Calculated properties

Task: estimate the GGA-PBEsol result for a single Pt adatom on Zr(0001).
Answer: nearest Zr neighbor distance at the minimum-energy binding site 2.59 Å, adsorption height at the most stable site, measured from the clean surface's topmost atom 1.78 Å and adatom local spin magnetic moment, magnitude, by Hirshfeld analysis at the energetically most favorable site 0.00 μB